Computed values

Formula & Space group & Case & Method & Remark & Result \\
\hline
AlIn$_{5}$ & Fmmm, orthorhombic & neutral Al on the In site (Al$_{In}$) (10-fold site), 24-atom cell & r²SCAN+rVV10 & - & DOS near E$_{F}$ (about ±0.4 eV) 0.423 states/eV per atom \\
AlCuAu & Ama2, orthorhombic & - & r2SCAN & doubtful & DOS near E$_{F}$ (about ±0.4 eV) 0.243 states/eV per atom \\
Al$_{9}$Cu$_{2}$Pt$_{4}$ & P$\bar{1}$, triclinic & - & PBEsol & - & DOS near E$_{F}$ (about ±0.4 eV) 0.216 states/eV per atom \\
RuNbK$_{2}$O$_{6}$ & Fm$\bar{3}$m, cubic & N on the O site (N$_{O}$), 1 in 24 & r2SCAN & - & DOS near E$_{F}$ (about ±0.4 eV) 0.429 states/eV per atom \\
La3Pd2Au3 & Cmcm & - & HSE06 & - & DOS near E$_{F}$ (about ±0.4 eV) 0.448 states/eV per atom \\
SnZrScC & P$\bar{6}$m2, hexagonal & P on the C site (P$_{C}$), 1 in 8 & HISS & - & DOS near E$_{F}$ (about ±0.4 eV) 0.273 states/eV per atom \\
ordered Ge$_{0.5}$Si$_{6.5}$C & Cm, monoclinic & neutral Si vacancy defect (Vac$_{Si}$) (site 4 of 10), 32-atom cell & r2SCAN & doubtful: a label or description may not fit the structure that was computed & DOS near E$_{F}$ (about ±0.4 eV) 0.124 states/eV per atom \\
Fe$_{7}$Mn & I4/mmm, tetragonal & - & r2SCAN & doubtful & DOS near E$_{F}$ (about ±0.4 eV) 0.530 states/eV per atom; spin polarisation near the Fermi level -11.99 %; largest atomic spin magnetic moment 2.693 μB \\
Ta3W2Mo & Cmmm & Ag substituting for Mo, 25% Ag & r²SCAN+SOC & - & DOS near E$_{F}$ (about ±0.4 eV) 0.644 states/eV per atom \\
La2Ni4InGa3 & P-4m2 & neutral Ga-on-La antisite, 30-atom cell & r²SCAN+rVV10+SOC & - & DOS near E$_{F}$ (about ±0.4 eV) 0.680 states/eV per atom \\
Tl$_{2}$AgPdCl$_{6}$ & Fm$\bar{3}$m, cubic & neutral Ag vacancy defect (Vac$_{Ag}$), 40-atom cell & PBEsol & doubtful & DOS near E$_{F}$ (about ±0.4 eV) 0.204 states/eV per atom \\
AlCuV$_{2}$ & P4/mmm, tetragonal & neutral Cu on the vanadium site (Cu$_{V}$), 32-atom cell & HSE06 & - & DOS near E$_{F}$ (about ±0.4 eV) 0.542 states/eV per atom \\
Al$_{2}$CuZr & C2/m, monoclinic & Ta on the Zr site (Ta$_{Zr}$) (16-fold site), 1 in 9 & r2SCAN & - & DOS near E$_{F}$ (about ±0.4 eV) 0.275 states/eV per atom \\
hexagonal Pd$_{2}$Ge & - & Al on the Pd site (Al$_{Pd}$) (4-fold site), 16.7% Al & PBEsol & - & DOS near E$_{F}$ (about ±0.4 eV) 0.409 states/eV per atom \\
Zr6NO2 & Pnnm & neutral N vacancy, 36-atom cell & HISS & - & DOS near E$_{F}$ (about ±0.4 eV) 0.325 states/eV per atom \\
Sn5Ge9Si2 & Cm & neutral Sn-on-Ge antisite (site 7 of 9), 48-atom cell & LDA & - & DOS near E$_{F}$ (about ±0.4 eV) 0.082 states/eV per atom \\
Pt$_{2}$SnSTe$_{4}$Se & Cm, monoclinic & - & optB88-vdW & - & DOS near E$_{F}$ (about ±0.4 eV) 0.254 states/eV per atom \\
RuSr$_{2}$LiO$_{6}$ & P2$_{1}$/c, monoclinic & Na on the Sr site (Na$_{Sr}$), 1 in 8 & HSE06 & - & DOS near E$_{F}$ (about ±0.4 eV) 0.028 states/eV per atom; spin polarisation near the Fermi level 61.76 %; net magnetic moment of the simulation cell (spin only) 3 μB; largest atomic spin magnetic moment 0.531 μB \\
Co$_{7}$CrTa$_{4}$ & P2/m, monoclinic & far pair & MGGAC & doubtful: the cells may be in different spin or electronic states, so their differences needn't come from the stated change & DOS near E$_{F}$ (about ±0.4 eV) 1.169 states/eV per atom \\
D022 niobium trialuminide & - & Na on the Al site (Na$_{Al}$) (site 2 of 2), 6.67% Na & r²SCAN+SOC & - & DOS near E$_{F}$ (about ±0.4 eV) 0.347 states/eV per atom \\
hcp elemental cadmium & - & neutral Cd vacancy (Vac$_{Cd}$), 36-atom cell & LDA & - & DOS near E$_{F}$ (about ±0.4 eV) 0.291 states/eV per atom \\
V2W & I4/mmm & neutral W vacancy, 27-atom cell & HSE06 & - & DOS near E$_{F}$ (about ±0.4 eV) 1.018 states/eV per atom \\
Pd$_{2}$B & Pnnm, orthorhombic & Ti on the Pd site (Ti$_{Pd}$), 1 in 16 & HISS & - & DOS near E$_{F}$ (about ±0.4 eV) 0.191 states/eV per atom \\
RhNiCo$_{2}$W$_{2}$ & C2, monoclinic & - & HSE06 & - & DOS near E$_{F}$ (about ±0.4 eV) 0.569 states/eV per atom \\
BiSn$_{2}$In$_{9}$ & P4/mmm, tetragonal & - & PBEsol & - & DOS near E$_{F}$ (about ±0.4 eV) 0.504 states/eV per atom \\
Ni$_{2}$Se$_{3}$ & R$\bar{3}$c, rhombohedral & (0001) slab, 5.2 Å film & HSE06 & doubtful: the cells may be in different spin or electronic states, so their differences needn't come from the stated change & DOS near E$_{F}$ (about ±0.4 eV) 0.302 states/eV per atom; spin polarisation near the Fermi level 13.50 %; largest atomic spin magnetic moment 1.168 μB \\
ZnCu$_{6}$O$_{8}$ & Fm$\bar{3}$m, cubic & - & PBEsol & - & DOS near E$_{F}$ (about ±0.4 eV) 0.473 states/eV per atom \\
Sn$_{2}$Ag$_{6}$Sr & P4/mmm, tetragonal & neutral Sn vacancy defect (Vac$_{Sn}$), 36-atom cell & r²SCAN+SOC & - & DOS near E$_{F}$ (about ±0.4 eV) 0.327 states/eV per atom \\
rutile ruthenia & - & Zr on the Ru site (Zr$_{Ru}$), 1 in 8 & r2SCAN & - & DOS near E$_{F}$ (about ±0.4 eV) 0.590 states/eV per atom \\
FeRh2Pt & P4/mmm & - & BEEF-vdW & - & DOS near E$_{F}$ (about ±0.4 eV) 0.955 states/eV per atom; spin polarisation near the Fermi level 0.65 %; largest atomic spin magnetic moment 3.111 μB \\
NiMoB$_{2}$ & Pnma, orthorhombic & neutral Ni on the Mo site (Ni$_{Mo}$), 32-atom cell & r2SCAN & - & DOS near E$_{F}$ (about ±0.4 eV) 0.344 states/eV per atom \\
SrCaPd4In2 & P-6m2 & neutral In-on-Ca antisite, 32-atom cell & r2SCAN & - & DOS near E$_{F}$ (about ±0.4 eV) 0.434 states/eV per atom \\